Relaxed structures from a DFT study of the reaction O-GaCl2* + H2O → O-GaCl(OH)* + HCl (co-reactant's ligand exchange; following O-H* + GaCl3 → O-GaCl2* + HCl; the grafted Ga is bonded to one O and one OH of the surface) on hydroxylated wurtzite ZnO(0001), with 5.6 bridging OH per nm²

They can include metastable forms and reference structures, such as a clean host or a free molecule. Learned potentials proposed many of the starting structures, and made any amorphous part.

A slab (ClGaH12O55Zn48), relaxed in r2SCAN+rVV10 with the first 54 atoms held:
117
Lattice="11.174 0 0 -5.587 9.677 0 0 0 27.5" pbc="T T F"
H 0.863 1.576 6
H 6.45 1.576 6
H 0.863 4.802 6
H 6.45 4.802 6
H 0.863 8.027 6
H 6.45 8.027 6
O 0.86 1.577 6.964
O 6.447 1.577 6.964
O 3.672 3.197 6.997
O 9.259 3.197 6.997
O 0.86 4.803 6.964
O 6.447 4.803 6.964
O -1.915 6.423 6.997
O 3.672 6.423 6.997
O 0.86 8.028 6.964
O 6.447 8.029 6.964
O -1.915 9.648 6.997
O 3.672 9.648 6.997
Zn 4.475 1.585 7.592
Zn 10.062 1.585 7.592
Zn 1.898 3.19 7.626
Zn 7.486 3.19 7.626
Zn -1.112 4.81 7.592
Zn 4.475 4.81 7.592
Zn -3.688 6.416 7.626
Zn 1.898 6.416 7.626
Zn -1.112 8.036 7.592
Zn 4.475 8.036 7.592
Zn -3.688 9.642 7.626
Zn 1.898 9.642 7.626
O 4.606 1.587 9.586
O 10.193 1.587 9.586
O 1.752 3.179 9.559
O 7.339 3.179 9.559
O -0.981 4.812 9.586
O 4.606 4.812 9.586
O 1.752 6.405 9.559
O 7.339 6.405 9.559
O -0.981 8.038 9.586
O 4.606 8.038 9.586
O -3.836 9.63 9.559
O 1.752 9.63 9.559
Zn 3.638 3.2 10.166
Zn 9.225 3.2 10.166
Zn -1.949 6.425 10.166
Zn 3.638 6.425 10.166
Zn -1.949 9.651 10.166
Zn 3.638 9.651 10.166
Zn 0.864 1.565 10.272
Zn 6.451 1.565 10.272
Zn 0.864 4.791 10.272
Zn 6.451 4.79 10.272
Zn 0.864 8.016 10.272
Zn 6.451 8.016 10.272
O 3.605 3.158 12.142
O 9.195 3.218 12.111
O 3.584 6.408 12.136
O -2 6.466 12.115
O -1.972 9.61 12.136
O 3.59 9.67 12.142
O 0.873 1.566 12.223
O 6.472 1.602 12.246
O 0.906 4.77 12.224
O 6.455 4.81 12.212
O 6.42 8.011 12.204
O 0.897 8.025 12.262
Zn 4.556 1.544 12.728
Zn 10.14 1.613 12.714
Zn -1.028 4.848 12.656
Zn 4.554 4.793 12.701
Zn 4.529 8.033 12.714
Zn -1.016 8.014 12.808
Zn 1.798 3.155 12.939
Zn 7.404 3.238 12.913
Zn 1.782 6.381 12.944
Zn 7.368 6.423 12.921
Zn -3.809 9.602 12.862
Zn 1.787 9.664 12.935
O -1.02 4.957 14.547
O 4.505 4.752 14.632
O 4.423 8.054 14.647
O 4.556 1.461 14.682
O 10.115 1.699 14.651
O -0.954 8.024 14.759
O -3.849 9.553 14.82
O 7.46 3.318 14.9
O 7.316 6.448 14.87
O 7.381 0.081 14.99
O 1.819 3.068 14.966
O 1.782 6.31 14.975
Zn 9.323 0.058 15.336
Zn 3.742 3.118 15.348
Zn 0.728 1.468 15.439
Zn 6.368 1.755 15.385
Zn -1.808 3.362 15.393
Zn 3.705 6.38 15.356
Zn 0.877 8.025 15.438
Zn -1.98 9.569 15.358
Zn 0.702 4.691 15.475
Zn -1.974 6.418 15.457
Zn 6.224 8.004 15.548
Zn 6.278 4.859 15.558
O 10.932 0.056 16.662
O 5.371 3.105 16.659
O 5.28 6.41 16.68
O -0.414 3.669 16.811
H -0.777 4.402 17.35
O -1.562 6.222 17.298
O -1.84 9.269 17.315
O 0.775 8.021 17.422
H 10.846 0.181 17.612
H 5.321 3.019 17.616
H 5.207 6.409 17.638
H 1.198 8.747 17.888
H 3.249 0.091 17.967
Ga -0.999 7.711 18.05
Cl -1.021 8.11 20.178

A slab (ClGaH12O55Zn48), relaxed in r2SCAN+rVV10 with the first 54 atoms held:
117
Lattice="11.174 0 0 -5.587 9.677 0 0 0 27.5" pbc="T T F"
H 0.863 1.576 6
H 6.45 1.576 6
H 0.863 4.802 6
H 6.45 4.802 6
H 0.863 8.027 6
H 6.45 8.027 6
O 0.86 1.577 6.964
O 6.447 1.577 6.964
O 3.672 3.197 6.997
O 9.259 3.197 6.997
O 0.86 4.803 6.964
O 6.447 4.803 6.964
O -1.915 6.423 6.997
O 3.672 6.423 6.997
O 0.86 8.028 6.964
O 6.447 8.029 6.964
O -1.915 9.648 6.997
O 3.672 9.648 6.997
Zn 4.475 1.585 7.592
Zn 10.062 1.585 7.592
Zn 1.898 3.19 7.626
Zn 7.486 3.19 7.626
Zn -1.112 4.81 7.592
Zn 4.475 4.81 7.592
Zn -3.688 6.416 7.626
Zn 1.898 6.416 7.626
Zn -1.112 8.036 7.592
Zn 4.475 8.036 7.592
Zn -3.688 9.642 7.626
Zn 1.898 9.642 7.626
O 4.606 1.587 9.586
O 10.193 1.587 9.586
O 1.752 3.179 9.559
O 7.339 3.179 9.559
O -0.981 4.812 9.586
O 4.606 4.812 9.586
O 1.752 6.405 9.559
O 7.339 6.405 9.559
O -0.981 8.038 9.586
O 4.606 8.038 9.586
O -3.836 9.63 9.559
O 1.752 9.63 9.559
Zn 3.638 3.2 10.166
Zn 9.225 3.2 10.166
Zn -1.949 6.425 10.166
Zn 3.638 6.425 10.166
Zn -1.949 9.651 10.166
Zn 3.638 9.651 10.166
Zn 0.864 1.565 10.272
Zn 6.451 1.565 10.272
Zn 0.864 4.791 10.272
Zn 6.451 4.79 10.272
Zn 0.864 8.016 10.272
Zn 6.451 8.016 10.272
O 3.599 3.164 12.121
O -1.962 6.45 12.115
O -1.998 9.62 12.121
O 0.854 1.582 12.208
O 6.509 1.578 12.24
O 9.208 3.242 12.152
O 6.436 4.765 12.203
O 3.597 6.409 12.153
O 6.41 8.047 12.175
O 3.6 9.643 12.154
O 0.881 4.786 12.26
O 0.906 8.023 12.261
Zn 4.572 1.55 12.66
Zn 10.133 1.593 12.724
Zn 4.537 4.781 12.716
Zn -1.031 4.862 12.773
Zn 7.351 6.436 12.766
Zn -1.014 8.045 12.766
Zn 4.555 8.025 12.795
Zn 1.801 3.145 12.922
Zn 7.399 3.212 12.926
Zn -3.839 9.624 12.886
Zn 1.798 6.393 12.957
Zn 1.807 9.642 12.969
O 4.616 1.467 14.578
O 10.082 1.653 14.66
O 4.493 4.691 14.657
O -1.049 5.009 14.734
O 7.27 6.425 14.659
O 4.537 8 14.723
O -0.977 8.074 14.708
O -3.888 9.624 14.818
O 1.852 3.074 14.919
O 7.407 0.008 15.038
O 7.422 3.291 14.963
O 1.808 6.33 15.027
Zn -2.018 9.645 15.277
Zn 6.372 1.67 15.421
Zn 3.762 3.04 15.369
Zn -1.823 3.31 15.361
Zn 0.777 4.667 15.428
Zn 6.319 4.911 15.362
Zn 3.772 6.362 15.375
Zn -2.083 6.547 15.386
Zn 3.796 9.649 15.382
Zn 0.813 8.008 15.47
Zn 0.699 1.509 15.557
Zn 6.478 7.968 15.779
O 10.947 0.009 16.733
O -0.224 3.348 16.691
O 5.372 6.228 16.69
O 5.158 2.587 16.83
O -2.903 7.425 16.918
O 3.65 0.365 17.242
O 0.085 7.859 17.342
H 4.287 1.089 17.411
H 5.449 3.202 17.509
H -0.307 3.483 17.639
H 5.429 6.216 17.649
H 10.872 0.118 17.685
Ga -1.702 8.317 17.899
H 0.655 7.732 18.105
Cl -1.605 8.141 20.052

A slab (ClGaH12O55Zn48), relaxed in r2SCAN+rVV10 with the first 54 atoms held:
117
Lattice="11.174 0 0 -5.587 9.677 0 0 0 27.5" pbc="T T F"
H 0.863 1.576 6
H 6.45 1.576 6
H 0.863 4.802 6
H 6.45 4.802 6
H 0.863 8.027 6
H 6.45 8.027 6
O 0.86 1.577 6.964
O 6.447 1.577 6.964
O 3.672 3.197 6.997
O 9.259 3.197 6.997
O 0.86 4.803 6.964
O 6.447 4.803 6.964
O -1.915 6.423 6.997
O 3.672 6.423 6.997
O 0.86 8.028 6.964
O 6.447 8.029 6.964
O -1.915 9.648 6.997
O 3.672 9.648 6.997
Zn 4.475 1.585 7.592
Zn 10.062 1.585 7.592
Zn 1.898 3.19 7.626
Zn 7.486 3.19 7.626
Zn -1.112 4.81 7.592
Zn 4.475 4.81 7.592
Zn -3.688 6.416 7.626
Zn 1.898 6.416 7.626
Zn -1.112 8.036 7.592
Zn 4.475 8.036 7.592
Zn -3.688 9.642 7.626
Zn 1.898 9.642 7.626
O 4.606 1.587 9.586
O 10.193 1.587 9.586
O 1.752 3.179 9.559
O 7.339 3.179 9.559
O -0.981 4.812 9.586
O 4.606 4.812 9.586
O 1.752 6.405 9.559
O 7.339 6.405 9.559
O -0.981 8.038 9.586
O 4.606 8.038 9.586
O -3.836 9.63 9.559
O 1.752 9.63 9.559
Zn 3.638 3.2 10.166
Zn 9.225 3.2 10.166
Zn -1.949 6.425 10.166
Zn 3.638 6.425 10.166
Zn -1.949 9.651 10.166
Zn 3.638 9.651 10.166
Zn 0.864 1.565 10.272
Zn 6.451 1.565 10.272
Zn 0.864 4.791 10.272
Zn 6.451 4.79 10.272
Zn 0.864 8.016 10.272
Zn 6.451 8.016 10.272
O 3.606 3.24 12.121
O 3.612 6.393 12.125
O 3.619 9.606 12.124
O 3.586 0.025 12.169
O 0.793 1.595 12.191
O 6.535 1.552 12.234
O 9.166 3.208 12.154
O 0.868 4.757 12.209
O -1.922 6.497 12.152
O 6.448 7.957 12.18
O 6.472 4.793 12.255
O 0.858 7.981 12.253
Zn 4.627 1.669 12.622
Zn -1.032 4.825 12.687
Zn 10.08 1.563 12.779
Zn 4.561 4.827 12.823
Zn 4.555 7.995 12.767
Zn -1.01 8.113 12.824
Zn -3.942 9.618 12.759
Zn 1.789 3.144 12.892
Zn 1.811 6.348 12.906
Zn 7.423 6.42 12.912
Zn 1.829 9.57 12.93
Zn 7.373 3.193 12.98
O 4.658 1.75 14.575
O -1.029 4.861 14.634
O 1.57 0.003 14.716
O 9.948 1.541 14.705
O 4.663 7.948 14.662
Zn 3.357 0.431 14.772
O 1.796 3 14.847
O 4.622 4.774 14.769
O 1.93 6.083 14.847
O -1.218 8.442 14.822
O -3.591 6.477 14.863
O 1.833 9.483 14.895
O 7.347 3.191 15.057
Zn -1.689 6.53 15.326
Zn 6.416 1.42 15.398
Zn 9.298 3.239 15.359
Zn 0.777 4.616 15.405
Zn 3.659 3.244 15.475
Zn 6.464 4.942 15.451
Zn 3.76 9.47 15.539
Zn 0.577 1.547 15.574
Zn 3.874 6.409 15.596
Zn 6.417 8.029 15.637
Zn 1.337 7.722 15.715
O 11.011 0.024 16.736
O -0.247 3.316 16.67
O 5.703 6.314 16.751
O -0.206 7.029 16.754
O 2.992 7.816 16.832
Ga -0.908 8.69 16.759
O 5.545 0.598 17.064
H 4.888 1.356 17.296
O 4.05 2.651 17.254
H -0.313 3.441 17.621
H 10.979 0.035 17.695
H 5.741 6.264 17.71
Cl -2.893 8.722 17.725
H 2.917 7.738 17.785
H 3.391 2.767 17.941
